Simulation summary

Crystal & System & Method & Remark & Result \\
\hline
atomic H adsorbate on the W(100) slab & 1.2 H atoms/nm², most stable site & RPBE on rescaled rev-vdW-DF2 geometries & the same calculation in rev-vdW-DF2 missed its lab check on pure metals & ΔE_H = E(H*) − E(*) − ½ E(H2, gas) -0.80 eV \\
bare Si(111)-(2×2) surface with adatoms & reaction As4(g) → As4* (adsorption of a growth species), 1.54 nm² cell & RPBE//r²SCAN+rVV10 & not checked against measurements; includes a rearrangement of the surface & E_ads (negative for exothermic adsorption) -0.42 eV \\
P(ads) on the Si-terminated (011) face of IrSi & axes b < a < c, 1.3 P atoms/nm², most stable site & rev-vdW-DF2 & this method missed its lab check on pure metals & P adsorbate formation energy relative to PH3(g) less 3/2 H2(g) (negative means exothermic) -0.99 eV \\
one CO molecule on freestanding h-BN monolayer with a 13-atom hole formed by removing the three rings about one B, its 9 dangling-bond rim atoms each capped by one H & - & rev-vdW-DF2 on r²SCAN+rVV10 geometries & r2SCAN+rVV10 missed its lab check on the few such cases measured & physisorption energy E_phys (negative if exothermic) -0.142 eV \\
atomic P on the Si-terminated C49-TiSi2(021) surface & axes a < c < b, 1.2 P atoms/nm², most stable site & BEEF-vdW on rescaled rev-vdW-DF2 geometries & the same calculation in rev-vdW-DF2 missed its lab check on pure metals; the real surface would probably be partly covered by its own adatoms & P adsorbate formation energy relative to PH3(g) less 3/2 H2(g) (negative means exothermic) -1.19 eV \\
atomic Cl adsorbate on the Rh(111) slab & 1.8 Cl atoms/nm², most stable site & r²SCAN+rVV10 on rescaled rev-vdW-DF2 geometries & the same calculation in rev-vdW-DF2 missed its lab check on pure metals; the slab may have a lower magnetic state & energy of HCl(g) → adsorbed Cl + ½ H2(g), negative if exothermic -1.48 eV \\
bare GaAs(111)A(2×2) slab & reaction InCl(g) → InCl* (adsorption of a growth species), 1.66 nm² cell & rev-vdW-DF2//r²SCAN+rVV10 & not checked against measurements & E_ads (negative for exothermic adsorption) -0.50 eV \\
one H2O molecule on free-standing graphene with a four-atom hole (one C and its three neighbours) & - & HSE06-D3(BJ) on r²SCAN+rVV10 geometries & r2SCAN+rVV10 missed its lab check on the few such cases measured & physisorption energy E_phys (negative if exothermic) -0.158 eV \\
adsorbate-free InAs(001)-β2(2×4) & reaction InCl(g) → InCl* (adsorption of a growth species), 2.96 nm² cell & r²SCAN+rVV10 & not checked against measurements & E_ads (negative for exothermic adsorption) -1.63 eV \\
P adsorbed on Co/Si-terminated CoSi2(110) & 1.2 P atoms/nm², most stable site & r²SCAN+rVV10 on rescaled rev-vdW-DF2 geometries & the same calculation in rev-vdW-DF2 missed its lab check on pure metals & P adsorbate formation energy relative to PH3(g) less 3/2 H2(g) (negative means exothermic) -1.07 eV \\
C(ads) on the Al-terminated (110) face of Al3Ta & 1.4 C atoms/nm², most stable site & BEEF-vdW on rescaled rev-vdW-DF2 geometries & the same calculation in rev-vdW-DF2 missed its lab check on pure metals & C adsorption energy relative to gas-phase CH4 − 2 H2 (negative = exothermic) 2.76 eV \\
atomic N on the ferromagnetic Ni(111) surface & 2.1 N atoms/nm², most stable site & RPBE on rescaled rev-vdW-DF2 geometries & the same calculation in rev-vdW-DF2 missed its lab check on pure metals & N adsorbate formation energy relative to NH3(g) less 3/2 H2(g) (negative means exothermic) 0.95 eV \\